Formula & Space group & Theory & Calculated band gap [eV] \\
\hline
Mg$_{6}$S$_{5}$Se & C222, no. 21 & HSE06 hybrid DFT & 4.27 \\